Simulation summary

formula  symmetry  functional  remark  result
La17Bi6GaO36  P1, No. 1  r2SCANh  -  theoretical band gap Eg 3.8 eV
LiLuS2  R-3m  HSE  -  theoretical band gap Eg 2.9 eV
Ca2VPt7P3  I-4m2  r²SCAN  the magnetic order is undecided  largest atomic magnetic moment 1.91 μ_B; magnetization 0.00 T; magnitude of the spin polarisation P at the Fermi energy 0.00 %; energy gain of the FM state over the most stable alternative spin configuration -3 meV per magnetic atom
Ag3PTe4  Pmn21  r2SCAN+rVV10  -  theoretical density 6.05 g cm⁻³; energy relative to competing phases 83 meV/atom; cohesive energy Ec 2.85 eV atom⁻¹